Q: What does r²SCAN give for a Ga DB (As_3 back-bonds) with added Cl near the HfO2/GaAs(110) interface (0.9 Å into the GaAs from interface 2, the lower (110) face of GaAs against HfO2) (remark: one site in one model; the site was built around H, so may be tight; a lower structure may be missing; the passivant also bonds to other atoms; not checked against measurements)?
A: The passivation reaction energy (negative if exothermic) exchanging atoms with Cl2 molecules (Fermi level at mid-gap of GaAs) is -2.10 eV and the passivation reaction energy (negative if exothermic) from HCl, releasing 1/2 H2 (Fermi level at mid-gap of GaAs) is -1.13 eV.

Task: estimate the HSE result for a Si dangling bond (backed by three C) with added Cl near the interface of SiO2 on the polar faces of 4H-SiC (model 2) (0.8 Å into the 4H-SiC from interface 1, the Si face, (0001), of 4H-SiC against SiO2) (remark: one site in one model; the site was built around H, so may be tight; a lower structure may be missing; not checked against measurements).
Answer: passivation reaction energy (negative if exothermic) exchanging atoms with Cl2 molecules (Fermi level at mid-gap of 4H-SiC) -1.11 eV and passivation reaction energy (negative if exothermic) from HCl, releasing 1/2 H2 (Fermi level at mid-gap of 4H-SiC) -0.13 eV

Task: estimate the HISS result for an O vacancy with added Cl near the interface of Al2O3 on cation-terminated In0.5Ga0.5As(001) (0.1 Å into the In0.5Ga0.5As from interface 1, the upper cation-terminated (001) face of In0.5Ga0.5As against Al2O3) (remark: one site in one model; includes a wider rearrangement of the stack; not checked against measurements).
Answer: passivation reaction energy (negative if exothermic) exchanging atoms with Cl2 molecules (Fermi level at mid-gap of In0.5Ga0.5As) -1.53 eV and passivation reaction energy (negative if exothermic) from HCl, releasing 1/2 H2 (Fermi level at mid-gap of In0.5Ga0.5As) -0.51 eV

Task: estimate the HSE result for a Si dangling bond (backed by two Si and one Ge, a centre of the Pb family) with added Cl near the interface of SiO2 on fully strained Si0.5Ge0.5(001) (a∥ = a_Si) (0.9 Å into the Si0.5Ge0.5 from interface 1) (remark: one site in one model; the site was built around H, so may be tight; a lower structure may be missing; not checked against measurements).
Answer: passivation reaction energy (negative if exothermic) exchanging atoms with Cl2 molecules (Fermi level at mid-gap of Si0.5Ge0.5) -2.43 eV and passivation reaction energy (negative if exothermic) from HCl, releasing 1/2 H2 (Fermi level at mid-gap of Si0.5Ge0.5) -1.46 eV